First-principles data

* vapor-phase conversion of [Co(tmeda)Cl$_{2}$] and BH$_{3}$ into [CoH(tmeda)Cl] and BH$_{2}$Cl via exchange of ligands, tmeda: tetramethylethylenediamine: r2SCAN-D4//ωB97X-D3(BJ) (remark: not checked against measurements) enthalpy change from reactants to products at 298 K 76.7 kJ mol⁻¹
* the reaction Me-amd* + N2H4* → HMe-amd* + NH2NH* on Ni(111), HMe-amd: N,N'-dimethylacetamidine, Me-amd: N,N'-dimethylacetamidinate: r2SCAN+rVV10//rev-vdW-DF2 (remark: not checked against measurements) surface reaction energy ΔE, each adsorbate in its own cell -0.18 eV
* the reaction SiI2N(C(CH3)(NCH(CH3)2))(CH(CH3)2)* → iPr-amd* + SiI2* on Si-terminated NiSi2(111), iPr-amd: N,N'-diisopropylacetamidinate: harmonic transition-state theory on r2SCAN+rVV10//rev-vdW-DF2 (remark: the same calculation in rev-vdW-DF2 missed its lab check on barriers; a reactant or product has no intact minimum; further bonds break past the saddle) log10 k$_{fwd}$ (s⁻¹) at 200 °C 4.4, log10 k$_{fwd}$ (s⁻¹) at 300 °C 6.0, log10 k$_{fwd}$ (s⁻¹) at 400 °C 7.1
* an interstitial O2 molecule in amorphous In-Ga-Zn oxide (In:Ga:Zn = 4:1:1), mean over sites beside voids, Fermi level at the conduction band minimum, against O2 gas: HSE06 (relaxed in HSE06) (remark: a learned potential made the glass; not checked against measurements, and a related check on crystals missed; without dispersion) formation energy of the defect in the 0 charge state 1.08 eV, formation energy of the defect in the -1 charge state 0.49 eV, formation energy of the defect in the -2 charge state 0.11 eV